Calculated properties

GGA-PBEsol predicts that TiSi in Cmmm, #65 (-1.5% equibiaxial strain in (001)) has a lattice constant a of 3.567 Å, a lattice constant b of 4.051 Å, a lattice constant c of 3.835 Å, a density of 4.552 g/cm³, a mean distance to the nearest neighbour of 2.619 Å and a shortest distance from Ti to its first shell of neighbours of 2.619 Å. Measurements on unstrained TiSi (orthorhombic, Pnma) find a density of 4.34 g/cm³ (printed as specific gravity). GGA-PBEsol gives CdZn4S5 in R3m (-1% uniaxial strain along [0001]) a lattice constant a of 3.852 Å, a lattice constant c of 47.11 Å, a density of 4.396 g/cm³, a mean distance to the nearest neighbour of 2.329 Å, a shortest distance from Zn to its first shell of neighbours of 2.304 Å and a longest distance from Zn to its first shell of neighbours of 2.341 Å.